At the HSE06 on r²SCAN geometries level, a hydroxyl's O at interstitial H (charge -1; with two electrons trapped on metals) in amorphous InGaZnO4 of low density (4.75 g/cm³) (remark: such values missed their lab check; a learned potential made the glass; some sites may ionize in a larger cell; some sites include a lasting rearrangement of the glass; most sites are probably less stable than at charge +1) shows a size of the quadrupole coupling C_Q of ¹⁷O (mean over the 5 sites where it's bonded to 1 In, 1 Ga and 1 Zn) of 6.45 MHz, a size of the quadrupole coupling C_Q of ¹⁷O (mean over the 6 sites where it's bonded to 1 In and 1 Zn) of 6.24 MHz and a size of the quadrupole coupling C_Q of ¹⁷O (mean over the 3 sites where it's bonded to 1 In and 2 Zn) of 6.33 MHz.